First-principles data

## CuMnO2 in C2/m
an independent-particle absorption spectrum (r2SCAN+U) results
theoretical maximum solar cell efficiency for a film 100 nm thick: 19.0 %

## α-vanadium pentoxide
an independent-particle absorption spectrum (r2SCAN+U) results
theoretical maximum solar cell efficiency for a film 100 nm thick: 5.9 %

## CuNa<sub>4</sub>O<sub>3</sub> in Cc, monoclinic
an independent-particle absorption spectrum (r2SCAN+U) results
theoretical maximum solar cell efficiency for a film 100 nm thick: 14.0 %

## Cu<sub>5</sub>O<sub>10</sub>As<sub>2</sub> in P-1, triclinic
an independent-particle absorption spectrum (r2SCAN+U) results
theoretical maximum solar cell efficiency for a film 100 nm thick: 14.2 %